{"compound": "Au₂TaF₃", "space_group": "P2₁/m", "method": "r²SCAN", "ΔEf [eV/atom]": -2.05}
{"compound": "TlSbO₃", "space_group": "P3̄1c", "method": "r2SCAN+rVV10", "ΔEf [eV/atom]": -1.43}
{"compound": "Be3N2", "space_group": "Pn-3m", "experimental value": "Be3N2 (α, Ia-3): formation enthalpy = -588.3 kJ/mol (single crystal, 298.15 K, reaction calorimetry)", "method": "r²SCAN", "ΔEf [eV/atom]": -0.92}
{"compound": "ordered Cs₁.₇₅K₀.₂₅TlMnBr₃Cl₃", "space_group": "Cm", "method": "r2SCAN+rVV10", "ΔEf [eV/atom]": -1.61}
{"compound": "BaLaMnF7", "space_group": "P21/c", "method": "HSE", "ΔEf [eV/atom]": -3.81}
{"compound": "Ta2Bi2O", "space_group": "P21", "method": "r2SCAN+rVV10", "ΔEf [eV/atom]": -0.80}
{"compound": "Zn₃MnVN₄", "space_group": "P2", "method": "r²SCAN", "ΔEf [eV/atom]": -0.46}
{"compound": "InRhVO₆", "space_group": "Cmcm", "method": "r²SCAN", "ΔEf [eV/atom]": -1.76}